DFT results

* HfO2 (Pca21), oxygen divacancy, charge +1, spin 1/2, on the O site with 3 Hf at a mean 2.10 Å and the O site with 4 Hf at a mean 2.18 Å, about C1 symmetry, nucleus: Hf with 6 O at 2.10 to 2.21 Å, with the most spin: HSE (remark: hardly checked against measurements for such a metal; the electron may be partly the host's own; the orbital term is left out, and may be large; the isotropic part lacks core polarization) ¹⁷⁷Hf A-tensor eigenvalue of smallest magnitude 153 MHz, principal component of A(¹⁷⁷Hf) with the second-largest magnitude 155 MHz, largest-magnitude principal value of the ¹⁷⁷Hf hyperfine tensor 189 MHz